Simulation summary

compound & system & method & remark & average absolute nuclear quadrupole coupling constant C_Q of ¹¹⁵In across all sites [MHz] & magnitude of the ¹¹⁵In quadrupole coupling constant C_Q averaged over the 4 atoms with 4 O nearest neighbors [MHz] & magnitude of the ¹¹⁵In quadrupole coupling constant C_Q averaged over the 14 atoms with 5 O nearest neighbors [MHz] & magnitude of the ¹¹⁵In quadrupole coupling constant C_Q averaged over the 6 atoms with 6 O nearest neighbors [MHz] \\
\hline
low-density non-crystalline InGaZnO$_{4}$ (mass density 5.24 g/cm³) & 24 In atoms, defect-free quenched configuration #7 & HSE06 on r²SCAN geometries & such values missed their lab check, which had only other elements; a learned potential made the glass & 218 & 299 & 206 & 192 \\